At the GGA-PBEsol level, orthorhombic Zr2N2Te [Immm, #71] shows an average volume per atom of 19.1 A^3/atom.